Computed values

(101) face of α-cristobalite (SiO2) bearing 4.9 single silanols (≡Si–OH) per square nanometre, reaction O-Pd(acac)* + N2H4 → O-Pd(NHNH2)* + Hacac (co-reactant's ligand exchange; following O-H* + Pd(acac)2 → O-Pd(acac)* + Hacac; the grafted Pd is bonded to one O and one OH of the surface), simulation cell of area 1.63 nm² by HSE06-D3(BJ)//r2SCAN+rVV10 with a ωB97M-V cluster correction (remark: not checked against measurements; includes a rearrangement of the surface) => E(pre-reaction complex) − E(surface) − E(gas-phase reactant) -1.66 eV